Simulation summary

[DFT-r2SCAN] NiPd intermetallic (#221): mean density of states in a window of roughly ±0.2 eV centred on E_F = 0.935 states/eV per atom, average electron speed at the Fermi level = 4.287 10⁵ m/s, spin polarization around the Fermi energy = -76.57 %, maximum spin magnetic moment on a single atom = 0.922 Bohr magnetons